Compound & Space group & System & Functional & Theoretical band gap [eV] \\
\hline
InGaSe₃ & P6₃/mmc & fixed InGaS₃ cell & r2SCAN+D4 & 0.00 \\